EuHg₃ in P6₃/mmc, hexagonal, (0001)-oriented surface, 5.0 Å thin film | GGA-PBEsol (remark: not the ground state) | work function: 3.66 eV
AsGa₂In₂N₃ in R3m, rhombohedral, (112̄0)-oriented surface, 5.3 Å thin film | r²SCAN | surface energy: 1.00 J/m²
Ge₃WZr₄ in I4/mcm, tetragonal | HSE06 | volume: 18.3 Å³ per atom
ordered Sn₀.₅Ge₀.₅S₀.₅Se₁.₅ in C2/m, monoclinic, neutral V_Se defect (site 3 of 3), 24-atom supercell, referenced to the pure elements | r²SCAN+D3(BJ) | defect formation energy: 0.86 eV